Calculated properties

Zn2GaO2N (Cmc21) was studied in r²SCAN with independent particles and HSE06's gap, where its variation of the optical absorption onset with polarisation equals 0.27 eV, its electronic contribution to the relative permittivity at the independent-particle level equals 4.18 and its photovoltaic efficiency limit for an absorber thickness of 500 nm equals 12.0 %. Within r2SCAN, In6Se7 (P21/m) is found to have a G-modulus of 19 GPa and a Young's modulus of 50 GPa. Ag2CdGeTe4 (Pc) was studied in HSE06, where its calculated Eg equals 0.97 eV. Within r²SCANh, of the electrons alone, at long wavelengths, Bi6O8S (R-3) is found to have a birefringence Δn of 0.029 and an optical index n of 2.407. W4Ta3La7O30 (P-1) was studied in HSE06, where its calculated Eg equals 5.01 eV. SrTi2Nb2O6 (P4/mmm) was studied in r²SCAN, harmonic, where its frequency of the lowest-lying optic mode at the Brillouin-zone centre (r²SCAN, imaginary taken as negative) equals 73 cm-1, its highest q = 0 phonon frequency from the analytic part of the r2SCAN dynamical matrix equals 646 cm-1, its lowest r2SCAN vibrational frequency among modes that double the unit cell (negative for an imaginary mode) equals -133 cm-1, its phonon ω_min (r2SCAN, negative if imaginary, else 0) equals -133 cm-1 and its maximum phonon energy ħω_max (r²SCAN) equals 725 cm-1. The (111) surface of laffittite (HgAgAsS3) was studied in r²SCAN+rVV10, where its surface formation energy equals 0.47 J m⁻². The (102) surface of Nb5Si3 (I4/mcm) was studied in r2SCAN, where its work function equals 4.14 eV. Ca2LaSbO6 (P21/c) was studied in r2SCAN, where its density equals 5.18 g/cc, its ΔE vs. competing phases equals 64 meV per atom and its atomisation energy per atom equals 5.62 eV per atom. CuLaTeS (P21/c) was studied in r²SCAN's bands fitted to HSE06's (with spin-orbit coupling), where its Eg used (HSE06+SOC) equals 0.85 eV. Sn2Ca5 (Cccm) was studied in r2SCAN, where its average volume per atom equals 32.5 Å³ per atom. Zn3Au3Ag2 (P4mm) was studied in r2SCAN, where its G-modulus equals 21 GPa and its Young's modulus equals 61 GPa. Al3Cu7Pr2 (P2/m) was studied in r2SCAN, where its unscreened plasma frequency ωp from the r²SCAN functional equals 4.53 eV, its r2SCAN resistivity of a square wire of width 8 nm at room temperature equals 29.1 micro-ohm cm, its r2SCAN electron-phonon resistivity at 77 K in the Ziman approximation equals 3.08 micro-ohm cm, its electron mean free time in the Drude model at room temperature equals 12.4 fs, its r2SCAN phonon-limited TCR at room temperature equals 0.364 % per K and its maximum-to-minimum directional resistivity ratio from the r²SCAN functional equals 1.46. Within r²SCAN+rVV10, harmonic, ZnCd2Te2Se (Cmc21) is found to have a frequency of the lowest-lying optic mode at the Brillouin-zone centre (r²SCAN, imaginary taken as negative) of 32 cm-1, a highest q = 0 phonon frequency from the analytic part of the r2SCAN dynamical matrix of 211 cm-1, a lowest r2SCAN vibrational frequency among modes that double the unit cell (negative for an imaginary mode) of 27 cm-1, a phonon ω_min (r2SCAN, negative if imaginary, else 0) of 0 cm-1, a maximum phonon energy ħω_max (r²SCAN) of 223 cm-1 and a mean vibrational frequency from the r²SCAN functional of 117 cm-1. Within r2SCAN, the (312) surface of W7Ta (P4/mmm) is found to have a work function of 4.25 eV. chalcopyrite BeGeAs2 was studied in MPB, on r²SCAN with the gap of HSE06, where its minimum waveguide pitch (two guides, λ = 1550 nm) equals 1054 nm. Al9Ir3Ce2 (Cmcm) was studied in r2SCAN, where its average volume per atom equals 17.0 Å³ per atom. Cs2AgCd (R3m) was studied in r²SCAN with the coupling to phonons, where its electronic specific heat coefficient γ calculated with r2SCAN equals 8.53 mJ/(mol K²). SnHf3N (Cmcm) was studied in r2SCAN, where its average volume per atom equals 17.6 Å³ per atom. Within r2SCAN, the (10-11) surface of AgBaAs (P63/mmc) is found to have a surface formation energy of 0.70 J m⁻². Within r²SCAN+rVV10, InRh2As (P21) is found to have a net spin moment of 0.00 μ_B/atom. Within r²SCAN+rVV10, SbAsTe3 (C2/m) is found to have a calculated EP at the smallest direct gap of 0.57 eV. Within HSE06+D3, ZrHfS6 (Pm) (temperature: 300) is found to have a lattice thermal conductivity along the most conductive direction at room temperature from the Boltzmann transport equation with HSE06 of 23.63 W/(m K), an orientation-averaged phonon thermal conductivity at room temperature excluding phonon-isotope scattering (BTE with the HSE06 hybrid functional) of 13.01 W/(m K), a fractional four-phonon scattering rate Γ4/Γ_tot of heat-carrying phonons at room temperature from the HSE06 Boltzmann transport equation (BTE) of 8.9 %, a Λ50 at room temperature (phonon BTE, HSE06) of 70.4 nm, an aa component of the lattice thermal conductivity tensor at room temperature (phonon Boltzmann equation, DFT-HSE06) of 12.63 W/(m K) and a κ_lat along the b axis at room temperature from the phonon Boltzmann equation in HSE06 of 23.63 W/(m K). Mn5VO8 (P-1) was studied in r²SCAN+U, where its G-modulus equals 54 GPa and its Young's modulus equals 141 GPa.